Simulation summary

DFT (r2SCAN) gives Ti3CdC2 (R-3m) a shear strain at peak stress of 6 % and a peak shear stress of the perfect crystal on (001) along the a axis of 2.4 GPa.

DFT (r2SCAN) gives tetragonal Nb₄O₅ (P4₂/nmc, #137) a shear strain at peak stress of 16 % and a peak shear stress of the perfect crystal on (001) along the a axis of 19.1 GPa.

DFT (r2SCAN) gives orthorhombic Ir₂OsO₆ (Pbcn, #60) a shear strain at peak stress of 22 % and a peak shear stress of the perfect crystal on (001) along the a axis of 26.9 GPa.

DFT (r2SCAN) gives tetragonal Ni₂GaAl₃O₈ (P4₁22, #91) a shear strain at peak stress of 24 % and a peak shear stress of the perfect crystal on (001) along the a axis of 30.2 GPa.